Relaxed structures from a DFT study of these cases:
- MoCl5 adsorbed on a full inhibitor layer of (dimethylamino)trimethylsilane (bound by SiMe3(NMe2) + F* → C2H6N* + SiC3H9F; 2.5 per nm²) on amorphous HfO2 with 6.7 F per nm²
- the reaction [C2H6N]* + MoCl5 → Cl* + [C2H6N]MoCl4 at a full inhibitor layer of (dimethylamino)trimethylsilane (bound by SiMe3(NMe2) + F* → C2H6N* + SiC3H9F; 2.5 per nm²) on amorphous HfO2 with 6.7 F per nm²
- the reaction MoCl5 → MoCl4* + Cl* at a full inhibitor layer of (dimethylamino)trimethylsilane (bound by SiMe3(NMe2) + F* → C2H6N* + SiC3H9F; 2.5 per nm²) on amorphous HfO2 with 6.7 F per nm²
- MoCl5 adsorbed on a full inhibitor layer of (dimethylamino)trimethylsilane (bound by SiMe3(NMe2) + F* → C2H6N* + SiC3H9F; 2.5 per nm²), less one molecule per cell, on amorphous HfO2 with 6.7 F per nm²
- the reaction MoCl5 → MoCl4* + Cl* at a full inhibitor layer of (dimethylamino)trimethylsilane (bound by SiMe3(NMe2) + F* → C2H6N* + SiC3H9F; 2.5 per nm²), less one molecule per cell, on amorphous HfO2 with 6.7 F per nm²
- the reaction [C2H6N]* + MoCl5 → Cl* + [C2H6N]MoCl4 at a full inhibitor layer of (dimethylamino)trimethylsilane (bound by SiMe3(NMe2) + F* → C2H6N* + SiC3H9F; 2.5 per nm²), less one molecule per cell, on amorphous HfO2 with 6.7 F per nm²

They can include metastable forms and reference structures, such as a clean host or a free molecule. Learned potentials proposed many of the starting structures, and made any amorphous part.

A slab (C2ClF6H12Hf28NO55), relaxed in r2SCAN+rVV10 with the first 49 atoms held:
105
Lattice="11.0452 0 0 -0.3012 10.8186 0 0 0 30" pbc="T T F"
H 3.936 6.808 6
O 4.147 7.473 6.655
H 0.503 1.544 7.021
H 2.618 3.776 7.005
O 1.034 0.885 7.479
O 1.971 3.436 7.627
H 6.892 8.544 7.691
O 1.544 9.102 7.87
O 9.528 8.735 8.066
Hf 3.057 7.979 8.209
H 4.377 10.627 8.22
O 2.018 6.307 8.3
O 4.565 9.685 8.312
O 6.901 8.257 8.61
Hf -0.088 9.996 8.559
O 10.165 4.413 8.75
Hf 2.333 1.742 8.914
O 4.261 1.958 8.916
Hf 1.026 4.792 8.981
H 6.879 6.044 8.958
O 9.872 0.572 9.287
O 6.962 5.309 9.578
O 7.571 2.533 9.751
Hf 8.725 8.243 9.782
O 1.72 0.124 9.932
Hf 5.617 9.168 10.042
O 1.548 3.061 10.13
Hf 8.717 4.309 10.109
O 3.958 7.954 10.117
Hf 5.618 2.347 10.356
O 9.403 6.454 10.389
O 10.53 9.066 10.431
O 5.564 0.263 10.567
Hf 8.797 1.012 10.78
O 7.66 9.826 10.836
O 0.983 5.385 10.872
O 5.046 4.194 10.951
O 6.887 7.56 10.973
O 9.74 2.813 11.216
Hf 6.206 5.764 11.69
O 1.466 8.172 11.661
Hf 0.733 10.249 11.7
Hf -0.152 6.857 11.828
Hf 0.517 3.438 11.92
O 7.726 4.499 11.956
O 4.279 2.079 12.061
O 6.846 1.814 12.203
Hf 3.387 7.977 12.179
O 5.192 9.052 12.168
O 9.955 0.188 12.265
O 0.983 1.501 12.352
O 4.176 6.142 12.356
O 10.294 5.043 12.613
O 2.777 10.198 12.583
Hf 5.149 0.315 12.652
Hf 7.382 8.694 12.746
Hf 4.03 3.967 12.806
O 9.407 8.114 12.822
O 2.043 4.105 13.183
O 6.84 6.838 13.384
O 6.698 10.453 13.518
Hf 7.379 3.174 13.608
O 5.771 4.375 13.654
O 0.42 9.897 13.729
O 0.406 6.854 13.933
Hf 10.752 1.07 13.994
O 2.975 8.094 14.232
O 8.808 1.781 14.327
O -0.044 3.151 14.255
O 3.787 2.74 14.529
O 4.445 0.122 14.567
Hf 10.293 5.135 14.597
O 8.298 4.739 14.766
Hf 10.135 8.609 14.768
Hf 2.222 10.108 14.764
O 7.877 8.681 14.921
O 1.541 1.189 15.027
O 6.421 1.87 15.038
Hf 1.914 3.328 15.126
Hf 7.835 0.218 15.169
Hf 7.501 6.61 15.264
O 9.542 10.521 15.349
O 3.3 5.173 15.37
Hf 1.919 6.847 15.398
O 9.5 6.824 15.634
F 5.442 7.072 15.681
Hf 4.596 1.628 15.914
O 0.836 5.03 15.851
O 0.963 8.614 15.862
F 3.313 0.038 16.644
F 5.215 3.549 16.757
Hf 4.631 5.516 16.812
F 2.866 2.667 16.871
H 7.603 3.771 17.094
F 3.174 7.073 17.06
N 6.863 5.742 17.2
Cl 6.506 0.027 17.292
C 7.624 4.622 17.77
H 6.386 7.757 17.771
H 8.669 4.912 17.941
C 6.947 6.893 18.14
H 7.99 7.204 18.288
H 7.197 4.314 18.731
F 4.228 5.283 18.656
H 6.541 6.625 19.121

A molecule (C2Cl4H6MoN, net moment 1 μB), relaxed in r2SCAN+rVV10:
14
C2Cl4H6MoN
C -1.251 -0.907 -0.39
N -0.02 -0.23 -0.01
C 1.072 -1.141 0.302
H -2.079 -0.208 -0.431
H -1.468 -1.688 0.344
H -1.123 -1.372 -1.373
H 2.008 -0.602 0.399
H 1.157 -1.88 -0.5
H 0.857 -1.661 1.241
Mo 0.143 1.629 0.07
Cl 1.435 1.665 2.002
Cl -1.11 2.054 -1.841
Cl -1.653 2.278 1.35
Cl 2.033 2.064 -1.163
